DFT results

According to r2SCAN+rVV10, an α-In2Se3-type monolayer of AlGaSeTe2 (Te-Al-Se-Ga-Te from the bottom) (relaxed from a polar start, fourfold metal below and sixfold above) (remark: not checked against measurements; the polar form is unstable; another form is lower than the polar one) has a r(Al–Se) at the 4-coordinate Al site of 2.31 Å, a r(Al–Te) at the 4-coordinate Al site of 2.65 Å, a r(Ga–Te) at the 6-coordinate Ga site of 2.70 Å and a r(Ga–Se) at the 6-coordinate Ga site of 2.81 Å.